Calculated properties

Formula; Symmetry; Case; measured; Method; Remark; Result
Hf3Au2N2; P3m1; -; -; r2SCAN; -; average volume per atom 15.1 Å³/atom
Cs3TeF; Pm-3m; -; -; r²SCAN+rVV10; -; "modulus of rigidity (G) 11 GPa; elastic modulus (E) 29 GPa"
AgGaP2S6; C2; orbitals: Ag Ga P S; -; r²SCAN+rVV10; -; "E_exf 16.8 meV Å⁻²; proportion of silver s states at the top of the valence band of a free-standing single layer 0.00 %; Ag d-orbital contribution to the VBM of an isolated layer 21 %; proportion of gallium s states at the top of the valence band of a free-standing single layer 0.00 %; Ga p contribution to the monolayer valence band maximum 0.00 %; proportion of phosphorus s states at the top of the valence band of a free-standing single layer 2 %"
YNi4Ge; Cmmm; -; -; r2SCAN; -; "mass per unit volume 7.99 g cm⁻³; ΔE vs. competing phases -23 meV/atom; cohesion energy 4.91 eV/atom; density of states at the Fermi energy 0.65 per eV per atom"
KLiCdTe2; Cmc21; -; -; r²SCAN+rVV10; -; "mass per unit volume 4.49 g cm⁻³; ΔE vs. competing phases 30 meV/atom; cohesion energy 2.74 eV/atom"
Na2In2SiSe6; Cc; (201) surface; -; r²SCAN+rVV10; perhaps lowered by a distortion; surface energy 0.44 J m⁻²
NaAg3Ge4Si3S12; R3c; -; -; r²SCAN+rVV10; -; theoretical E_g (direct) 2.77 eV
Pd5Ge3; C2/c; (131) surface; -; r2SCAN; -; surface energy 1.06 J m⁻²
Ga24NbB7N32; P1; -; -; DD-r²SCANH with spin-orbit coupling; -; theoretical electronic band gap 2.00 eV
MgAl6As4Se4; I-42m; -; -; r²SCAN+rVV10; -; net magnetization 0.00 Bohr magnetons per atom
CsHf2Zr2N5; R-3m; -; -; r2SCAN; -; "mass per unit volume 8.82 g cm⁻³; ΔE vs. competing phases 43 meV/atom; cohesion energy 6.52 eV/atom; density of states at the Fermi energy 0.19 per eV per atom"
Ca3PbSe3S; Pm-3m; -; -; r²SCAN+rVV10; -; theoretical E_g (direct) 1.25 eV
lead sulfide (PbS); Pnma; (100) slab; PbS (Fm-3m): ionisation energy = 5 eV (photoemission threshold); r²SCAN+rVV10; -; IP 4.67 eV
CsKWS4; Pnma; (001) surface, against: water; -; r²SCAN+rVV10; -; "semi-local DFT ionization potential (IP) 5.36 eV; electron affinity (semilocal DFT) 3.25 eV"
monocalcium aluminate-II; -; -; -; HSE06; -; theoretical electronic band gap 6.26 eV
RaLaTi2O6; Pm-3m; (100) surface; -; r²SCAN+rVV10; -; surface energy 1.28 J m⁻²